{"formula": "triclinic ordered GeSe0.875S0.125", "sg": "P-1", "case": "F on the S site (F_S)", "xc": "DD-RSH-CAM", "(+/-) charge transition level above the VBM [eV]": 1.03, "(+/-) charge transition level below the CBM [eV]": 0.38}
{"formula": "Zn0.75Mg0.25GeO3", "sg": "R-3", "case": "random alloy", "xc": "r2SCAN", "heat of formation [eV per atom]": -1.90}
{"formula": "orthorhombic ZrSnS3", "sg": "Pnma", "case": "Nb on the Zr site (Nb_Zr), in the growth that favours it most", "xc": "r2SCAN+rVV10 with HSE06 band edges", "defect formation energy at mid-gap [eV]": 0.77}
{"formula": "monoclinic Bi2AsS2(100)", "sg": "C2/m", "case": "S-terminated, with Bi and As beneath, from the bulk band edges", "xc": "HSE06", "valence band maximum below the vacuum level [eV]": 5.28}